Task: estimate the DFT-LDA result for tetragonal ordered Cs₀.₅Rb₀.₅Cl (P4/mmm, no. 123) (remark: doubtful).
Answer: hole mass (harmonic mean over directions) 1.157 m_e

Q: What does DFT (PBEsol) give for Na2AgBr3 (Immm) (remark: doubtful)?
A: The hole mass (harmonic mean over directions) is 1.233 m_e.

Task: estimate the WC result for cubic LiTiRhSi (F4̄3m, no. 216) (remark: doubtful).
Answer: hole mass (harmonic mean over directions) 1.117 m_e

Q: What does r2SCAN meta-GGA give for monoclinic Lu₂NSeF (C2/m, no. 12)?
A: The hole mass (harmonic mean over directions) is 0.601 m_e and the highest zone-centre vibration of the computed cell is 638.1 cm⁻¹.

Q: What does DFT (PBEsol) give for monoclinic ScGaSe₂O₆F₂ (Pm, no. 6) (remark: doubtful)?
A: The hole mass (harmonic mean over directions) is 2.130 m_e.

Task: estimate the DFT-LDA result for monoclinic Ge₃S₂BrCl (Cm, no. 8).
Answer: hole mass (harmonic mean over directions) 0.233 m_e

Q: What does r2SCAN meta-GGA give for orthorhombic Pb₂CdSSe₂ (Imm2, no. 44) (remark: doubtful)?
A: The hole mass (harmonic mean over directions) is 0.306 m_e.

Task: estimate the rev-vdW-DF2 result for monoclinic AsSeF (P2₁/m, no. 11).
Answer: hole mass (harmonic mean over directions) 0.422 m_e

Q: What does EV93 give for rhombohedral RbBa₂O₆At (R3̄, no. 148)?
A: The hole mass (harmonic mean over directions) is 2.220 m_e.

Q: What does r2SCAN+rVV10 give for rhombohedral BeHgZn₂S₄ (R3m, no. 160)?
A: The hole mass (harmonic mean over directions) is 0.528 m_e.

Q: What does DFT-LDA give for trigonal LaPtBiO₆ (P312, no. 149) (remark: doubtful)?
A: The hole mass (harmonic mean over directions) is 1.833 m_e.

Task: estimate the HISS result for rhombohedral KFe₂IO₆ (R3, no. 146) (remark: doubtful).
Answer: hole mass (harmonic mean over directions) 1.828 m_e

Q: What does MS2 give for Zn3SeTe2 (Imm2)?
A: The hole mass (harmonic mean over directions) is 0.230 m_e.

Task: estimate the rVV10 result for monoclinic ScSb₃Se₄TeS (Pm, no. 6).
Answer: hole mass (harmonic mean over directions) 0.207 m_e, shear modulus (Hill average) 19.96 GPa, Young's modulus (Hill average) 50.27 GPa, highest zone-centre vibration of the computed cell 226.5 cm⁻¹, energy of mixing from ScSb3Se4Te2 and ScSb3Se4S2 in the Pm structure 20.38 meV/atom and Poisson's ratio (Hill average) 0.260

Q: What does OFR2 give for monoclinic Rb₂CaCd₂O₄ (C2/m, no. 12) (remark: doubtful)?
A: The hole mass (harmonic mean over directions) is 1.899 m_e.

Task: estimate the DFT (PBEsol) result for trigonal SrAg₂S₂ (P3̄m1, no. 164).
Answer: hole mass (harmonic mean over directions) 0.317 m_e, shear modulus (Hill average) 26.78 GPa, Young's modulus (Hill average) 70.76 GPa, elastic constant C11 108.9 GPa and elastic constant C12 47.23 GPa